Computed values

orthorhombic La₂MnSe₅Sn (Cmc2₁, orthorhombic) | r2SCAN+rVV10 | band centre from the valence band top (filled shells, Sn 5s) -5.69 eV | electrons per atom (filled shells, Sn 5p) 1.8 | electrons per atom (filled shells, Se 4p) 4.6 | band centre from the valence band top (filled shells, Se 4p) -2.82 eV
orthorhombic CdCsDySe₃ (Cmcm, orthorhombic) | r2SCAN+rVV10 | band centre from the valence band top (filled shells, Se 4p) -1.66 eV
Cu6As4S9 (P1) | r²SCAN | band centre from the valence band top (filled shells, S 3p) -4.59 eV
triclinic GeHTe (P1̄, triclinic) | r2SCAN+rVV10 | band centre from the valence band top (filled shells, Te 5s) -11.13 eV | electrons per atom (filled shells, Te 5p) 4.1 | band centre from the valence band top (filled shells, Te 5p) -2.68 eV